First-principles data

thin melt-and-quench Si3N4 overlayer on the (110) surface of bcc Mo, layer coverage 50 nm⁻², mean over 2 configurations, surface supercell area 112 Å² by r2SCAN (remark: a learned potential made the layer) => mean Mo–N bond distance across the interface between added atoms and substrate 2.14 Å, mean Mo–Si bond distance across the interface between added atoms and substrate 2.83 Å
bcc Mo(111) with one adsorbed N atom per cell, 155 Å² surface cell by r2SCAN => mean Mo–N bond distance across the interface between added atoms and substrate 2.07 Å
thin melt-and-quench TaN overlayer on the (110) surface of bcc Mo, layer coverage 45 nm⁻², mean over 2 configurations, surface supercell area 112 Å² by r2SCAN (remark: a learned potential made the layer) => mean Mo–N bond distance across the interface between added atoms and substrate 2.13 Å, mean Mo–Ta bond distance across the interface between added atoms and substrate 3.02 Å